At the RPBE//rev-vdW-DF2 level, the reaction SiH3Cl* → SiH3* + Cl* on Co/Si-terminated CoSi(100) precovered with 1.9 (Cp) per nm² (in-plane cell area 1.56 nm²) (remark: the barrier may be too high, as the path starts above the reactants' lowest state) shows an activation barrier for the back reaction starting from separately adsorbed products of 0.64 eV and an Ea,app (from the gas-phase reactant) of -0.13 eV. At the r2SCAN+rVV10//rev-vdW-DF2 level, the splitting of surface-bound SiH2I2 into adsorbed SiHI2 and one hydrogen adatom on the silicon-terminated (110) face of Mo3Si precovered with 7.4 bromine atoms per square nanometer (in-plane cell area 1.35 nm²) (remark: the same calculation in rev-vdW-DF2 missed its lab check on clean surfaces' barriers; the layer rearranges into a higher form than its reference, and a lower one may exist; an adsorbed state may be short-lived; only an estimate, as no saddle converged) shows an activation barrier for the back reaction starting from separately adsorbed products of 0.19 eV. According to optB88-vdW//rev-vdW-DF2, SiH2Cl2(ads) → SiHCl2(ads) + H(ads) on Si-terminated NbSi2(10-12), CH3O-precovered at 7.8 nm⁻² (in-plane cell area 1.53 nm²) (remark: the same calculation in rev-vdW-DF2 missed its lab check on clean surfaces' barriers; the surface itself rearranges; the saddle has no imaginary mode on a rigid slab; the layer rearranges into a higher form than its reference, and a lower one may exist) has an activation barrier for the back reaction starting from separately adsorbed products of 0.78 eV. According to rev-vdW-DF2, the reaction Al(CH3)3* → Al(CH3)2* + CH3* on Al/Sc-terminated Al3Sc(111) precovered with 2.5 Me-amd per nm² (2.03 nm² cell, Me-amd: N,N'-dimethylacetamidinate) (remark: this method missed its lab check on clean surfaces' barriers; the barrier may be too high, as the path starts above the reactants' lowest state; the surface itself rearranges; the layer rearranges into a higher form than its reference, and a lower one may exist) has an activation barrier for the back reaction starting from separately adsorbed products of 0.95 eV and an Ea,app (from the gas-phase reactant) of -0.32 eV.